DFT results

VCr2AlO6 (space group R3, no. 146), Sn-on-Al substitution (Sn_Al), substitution level 1/4
functional: PBE
remark: not the ground state
computed highest occupied to lowest unoccupied eigenvalue gap: 0.000 eV

In4PAsSb2 (space group P3m1, no. 156), neutral Sb on the P site (Sb_P), biaxial ε_∥ = -0.75%, (0001) plane in the ordered lattice's basis, cell size 32 atoms
functional: r2SCAN+rVV10
computed highest occupied to lowest unoccupied eigenvalue gap: 0.000 eV

Ti2ZrS6 (space group P-3m1, no. 164), neutral S monovacancy (V_S) (site 1 of 3), simulation box of 36 atoms
functional: HSEsol
remark: doubtful: the moment doesn't fit the electron count, so bands are partly filled on this k-mesh
computed highest occupied to lowest unoccupied eigenvalue gap: 0.000 eV
net spin magnetic moment per cell: 1.499 Bohr magnetons
maximum local spin moment: 0.189 Bohr magnetons

In3Ga3As4Sb2 (space group P3m1, no. 156), Ge-on-Sb substitution (Ge_Sb) (next to 4 Ga), substitution level 1/6
functional: PBEsol+D3
remark: doubtful
computed highest occupied to lowest unoccupied eigenvalue gap: 0.000 eV

W4S5Te3 (space group P3m1)
functional: LDA
computed highest occupied to lowest unoccupied eigenvalue gap: 0.000 eV

InN, Sn-on-In substitution (Sn_In), 25% Sn doping
functional: PBE
computed highest occupied to lowest unoccupied eigenvalue gap: 0.000 eV

In2Al3SbAs4 (space group P1, no. 1), neutral Al monovacancy (V_Al) (site 1 of 3), simulation box of 30 atoms
functional: r2SCAN+rVV10
remark: doubtful
computed highest occupied to lowest unoccupied eigenvalue gap: 0.000 eV

In2AlAs2Sb (space group P3m1, no. 156), neutral Sb monovacancy (V_Sb), simulation box of 24 atoms
functional: HSE06
remark: doubtful: the step to a band edge, which was taken from another method's bands, may not hold here
computed highest occupied to lowest unoccupied eigenvalue gap: 0.000 eV

W2Mo2SSe7 (space group P3m1, no. 156), Nb-on-W substitution (Nb_W) (site 2 of 2), substitution level 1/6
functional: PBE+D3(BJ)
computed highest occupied to lowest unoccupied eigenvalue gap: 0.000 eV

Ga3PAs2 (space group P3m1, no. 156), neutral interstitial As (As_i), simulation box of 36 atoms
functional: MS2
computed highest occupied to lowest unoccupied eigenvalue gap: 0.000 eV

In4PAs2Sb (space group Amm2, no. 38), neutral Sb on the P site (Sb_P), simulation box of 32 atoms
functional: HSEsol
computed highest occupied to lowest unoccupied eigenvalue gap: 0.023 eV

rutile SnO2 (space group P42/mnm, no. 136), Cl-on-O substitution (Cl_O), substitution level 1/16
functional: PBEsol
computed highest occupied to lowest unoccupied eigenvalue gap: 0.000 eV

rocksalt MgTe
functional: PBE+D3
computed highest occupied to lowest unoccupied eigenvalue gap: 0.000 eV

Mo2SeTe3 (space group P3m1, no. 156), neutral Se on the Mo site (Se_Mo) (next to 3 Se and 3 Te), simulation box of 24 atoms
functional: PBE
computed highest occupied to lowest unoccupied eigenvalue gap: 0.000 eV

ScAl3N4 (space group Pm), Si substituting for N (site 2 of 4), 25% Si
functional: mBJ
computed highest occupied to lowest unoccupied eigenvalue gap: 0.000 eV

In3As2Sb (space group I-4m2, no. 119), neutral As monovacancy (V_As), simulation box of 30 atoms
functional: PBEsol
computed highest occupied to lowest unoccupied eigenvalue gap: 0.000 eV

SnCSi6 (space group P-42m), In substituting for Si (next to 4 Si), 16.7% In
functional: PBEsol
computed highest occupied to lowest unoccupied eigenvalue gap: 0.000 eV

Sn5Ge2Si5 (space group Pmm2, no. 25), Ga-on-Si substitution (Ga_Si) (site 4 of 5), substitution level 1/10
functional: vdW-DF-cx
computed highest occupied to lowest unoccupied eigenvalue gap: 0.000 eV

Ga3Al3NAs5 (space group Pmm2), neutral Al vacancy (site 3 of 3), 24-atom cell
functional: LDA
computed highest occupied to lowest unoccupied eigenvalue gap: 0.000 eV

Ge3Si (space group P3m1, no. 156), neutral Ge monovacancy (V_Ge) (site 2 of 9), simulation box of 48 atoms
functional: HSE06
remark: doubtful: the moment doesn't fit the electron count, so bands are partly filled on this k-mesh
computed highest occupied to lowest unoccupied eigenvalue gap: 0.000 eV
net spin magnetic moment per cell: 0.989 Bohr magnetons
maximum local spin moment: 0.172 Bohr magnetons

Sn2Ge3Si3 (space group P1), neutral Si vacancy (site 1 of 3), 32-atom cell
functional: PBE
computed highest occupied to lowest unoccupied eigenvalue gap: 0.000 eV

SiGe (space group Cm, no. 8), neutral Si monovacancy (V_Si) (next to 2 Ge and 2 Si), simulation box of 30 atoms
functional: optB86b-vdW
computed highest occupied to lowest unoccupied eigenvalue gap: 0.000 eV

Ta2NbN3 (space group R32, no. 155)
functional: HSEsol
computed highest occupied to lowest unoccupied eigenvalue gap: 0.000 eV

B2NP (space group R3m, no. 160), C-on-P substitution (C_P), substitution level 1/7
functional: LDA
computed highest occupied to lowest unoccupied eigenvalue gap: 0.000 eV

GeSi2N4 (space group Cc, no. 9), C-on-N substitution (C_N) (site 2 of 4), substitution level 1/16
functional: HSE06@PBE
computed highest occupied to lowest unoccupied eigenvalue gap: 2.229 eV
net spin magnetic moment per cell: 1 Bohr magnetons
maximum local spin moment: 0.220 Bohr magnetons

Ca2AuN (space group P21/m, no. 11), neutral Ca monovacancy (V_Ca) (4-fold site), simulation box of 32 atoms
functional: r2SCAN
computed highest occupied to lowest unoccupied eigenvalue gap: 0.000 eV

InGa4Al2Sb7 (space group P1, no. 1), neutral Al on the Sb site (Al_Sb) (site 5 of 7), simulation box of 28 atoms
functional: PBE
computed highest occupied to lowest unoccupied eigenvalue gap: 0.000 eV

chalcopyrite CuGaSe2
functional: PBEsol
computed highest occupied to lowest unoccupied eigenvalue gap: 0.082 eV

HfSiC2 (space group P3m1, no. 156), P-on-C substitution (P_C) (site 3 of 6), 16.7% P doping
functional: HSE06
computed highest occupied to lowest unoccupied eigenvalue gap: 0.000 eV

Si7P (space group R-3m, no. 166), closely spaced dopants
functional: r2SCAN
computed highest occupied to lowest unoccupied eigenvalue gap: 0.000 eV

In4SbAs3 (space group P-43m), Cd substituting for In, 25% Cd
functional: revPBE+D3
computed highest occupied to lowest unoccupied eigenvalue gap: 0.000 eV

KHgSb (space group P63/mmc, no. 194)
functional: MS2
computed highest occupied to lowest unoccupied eigenvalue gap: 0.000 eV